Calculated properties

Calculations on Zn2InGaO5 [P63/mmc] with r²SCAN+rVV10 yield a shear modulus of elasticity of 56 GPa and a modulus of elasticity in tension of 151 GPa.
Calculations on ThCr2Si2-type Co2BaAs2 [I4/mmm] (double counting: fixed, kelvin: 600) with r²SCAN+DMFT at 600 K with a fixed double counting yield a magnetic-ion contribution to the states at the poorer edge of the DMFT gap (0 if there is no gap or a wide band sets it) of 0.00 %.
Calculations on NbPrNaKO5 [P4/nmm] with r2SCAN yield an OH* binding free energy ΔG_OH of 1.36 eV.
With r²SCAN+rVV10, we obtain for Bi2Ba5O2 [C2/m] a ρ of 6.13 g/cm^3, a formation energy with respect to competing phases of 89 meV atom⁻¹ and an energy of cohesion of 4.32 eV atom⁻¹.